First-principles data

gas-phase ion-pair formation e⁻ + ZrF(NMe2) → Zr(NMe2)⁺ (rearranged) + F⁻ + e⁻
functional: B2GP-PLYP-D3(BJ)//ωB97X-D3(BJ)
remark: not checked against measurements; a ground state's spin is unsure
thermochemical threshold at 0 K: 8.97 eV